Within vdW-DF, Sc5GaN6 (space group #12) is found to have an orientationally averaged effective hole mass (harmonic average) of 0.373 mₑ.
GeSc2Se2Te2 (space group I-4m2) (+2% biaxial strain in the (001) plane, other dimensions held) was studied in PBEsol, where its orientationally averaged effective hole mass (harmonic average) equals 0.291 mₑ, its E(ε) − E(0) equals 8.659 meV per atom and its half-trace of the in-plane stress tensor (compression negative) equals 2.829 GPa.
Within PBE, sodium yttrium sulfide (space group #166) is found to have an orientationally averaged effective hole mass (harmonic average) of 0.581 mₑ.
tantala (space group #65) (+2.4% equibiaxial strain in (010)) was studied in PBEsol, where its orientationally averaged effective hole mass (harmonic average) equals 2.381 mₑ, its E(ε) − E(0) equals 24.18 meV per atom and its half-trace of the in-plane stress tensor (compression negative) equals 11.51 GPa.
Within r²SCAN+D3(BJ), LiAgH2O2 (space group #28) (remark: doubtful) is found to have an orientationally averaged effective hole mass (harmonic average) of 1.436 mₑ.
Within LDA, a sheet of PbTiBr6 (+1.6% uniaxial strain along a shortest lattice vector) is found to have an orientationally averaged effective hole mass (harmonic average) of 0.918 mₑ, an E(ε) − E(0) of 0.161 meV per atom and a uniaxial stress (tension positive) of 0.083 N/m.
BaSrTi2O6 (space group Amm2) was studied in PBEsol (remark: doubtful), where its orientationally averaged effective hole mass (harmonic average) equals 1.181 mₑ.
TiO2 (space group Fd-3m) was studied in MS2 (remark: doubtful), where its orientationally averaged effective hole mass (harmonic average) equals 1.379 mₑ. Experimentally, TiO2 (anatase, I41/amd) has a hole mass of 0.8 m_e.